We ran GGA-PBEsol on Mn3MoRu2 (space group P4/mmm) (remark: doubtful) and found that its formation energy is 0.14 eV per atom.